First-principles data

Q: What does r²SCAN+U give for CuF5Hg in C2/c?
A: The energy of formation is -1.6 eV per atom.

Q: What does r²SCAN give for Ge3Li2Pt in P63/mmc?
A: The energy of formation is -0.4 eV per atom.

Task: estimate the r²SCAN result for KLaLiO5Ta in P4/nmm.
Answer: energy of formation -3.0 eV per atom

Q: What does r²SCAN give for In(TeO3)F in P21/c?
A: The energy of formation is -1.7 eV per atom.

Q: What does r²SCANh give for double perovskite Ba2MgO6W in Fm-3m?
A: The energy of formation is -3.0 eV per atom.

Task: estimate the r²SCAN+U result for O8W3Zn2 in R3m.
Answer: energy of formation -1.8 eV per atom

Task: estimate the r²SCAN+U result for F4NaU in P3.
Answer: energy of formation -3.7 eV per atom

Q: What does HSE give for Br2Ge in P42/mnm?
A: The energy of formation is -0.5 eV per atom.